DFT results

## Fe at the Σ5 (210)[001] symmetric tilt grain boundary in fcc Cu, substituting on the most open Cu site, one solute atom per 0.86 nm²
r2SCAN meta-GGA results
remark: this method missed its lab check
segregation energy from a substitutional site in bulk Cu (negative if bound): -0.09 eV